Simulation summary

DFT (PBEsol) run on Ga2B3P5 (Imm2, no. 44) finished: Debye characteristic temperature from elastic data = 674.1 K
hybrid DFT (HSE06) run on Y2ZrScP2 (Immm, no. 71) finished: Debye characteristic temperature from elastic data = 422.3 K
DFT (PBEsol) run on ordered LiBaP0.5As0.5 (P-6m2, no. 187) finished: Debye characteristic temperature from elastic data = 295.6 K
DFT (PBEsol) run on LaTaAs2 (R-3m, no. 166) finished: Debye characteristic temperature from elastic data = 294.8 K
DFT (PBEsol) run on ZrTi2Ag (P4/mmm, no. 123) finished: Debye characteristic temperature from elastic data = 332.9 K
DFT (PBEsol) run on MgCdHg2Se4 (Pm) finished: Debye characteristic temperature from elastic data = 164.5 K
GFN1-xTB (tight binding) run on Ga2Al2P3Sb (C2) finished: Debye characteristic temperature from elastic data = 356.7 K
DFT (PBEsol) run on ordered NaAlS1.5Se0.5 (C2, no. 5) finished: Debye characteristic temperature from elastic data = 249.7 K
DFT (PBEsol) run on ScSi (Pnma, no. 62) finished: Debye characteristic temperature from elastic data = 607.3 K
DFT (PBEsol) run on SbRhF6 (R-3) finished: Debye characteristic temperature from elastic data = 256.4 K
DFT (r2SCAN) run on trigonal BaSi2 (P-3m1), at 0.5 GPa finished: Debye characteristic temperature from elastic data = 353.0 K; vs experiment: BaSi2 (Pnma) at ambient pressure: Debye temperature = 260 K
SG4 run on MgBePb2P2As2 (P1) finished: Debye characteristic temperature from elastic data = 243.4 K
DFT (PBEsol) run on Mo5RuPtAl (Pmm2, no. 25) finished: Debye characteristic temperature from elastic data = 444.3 K
DFT (PBEsol) run on Fr2Cu2TiTe4 (C222, no. 21) finished: Debye characteristic temperature from elastic data = 165.8 K
HSEsol run on ordered Cs0.5Rb1.5Te (P-4m2, no. 115) finished: Debye characteristic temperature from elastic data = 111.3 K
DFT (PBEsol) run on RbAgTe (P63/mmc) finished: Debye characteristic temperature from elastic data = 176.2 K
DFT (r2SCAN) run on Sc3InAl2N6 (P-3m1, no. 164) finished: Debye characteristic temperature from elastic data = 782.8 K
DFT (r2SCAN) run on MgO (Cmc21, no. 36) finished: Debye characteristic temperature from elastic data = 602.7 K; vs experiment: MgO (periclase, Fm-3m): Debye temperature = 942 K (298 K, from elastic constants, from room-temperature elastic data)
DFT (PBEsol) run on PdAgO2 (C2/m, no. 12) finished: Debye characteristic temperature from elastic data = 274.7 K
PET-OMAD-S (machine-learned potential) run on α-MgSO4 finished: Debye characteristic temperature from elastic data = 613.1 K
DFT (r2SCAN) run on Y2SiS (R-3m, no. 166) finished: Debye characteristic temperature from elastic data = 382.5 K
DFT (PBEsol) run on Al2CO (P-4m2, no. 115) finished: Debye characteristic temperature from elastic data = 812.6 K
DFT (PBEsol) run on La2Pt2Mg (Immm) finished: Debye characteristic temperature from elastic data = 201.3 K
DFT (r2SCAN) run on ordered Sn0.25Ge0.75O2 (Cmmm, no. 65) finished: Debye characteristic temperature from elastic data = 696.3 K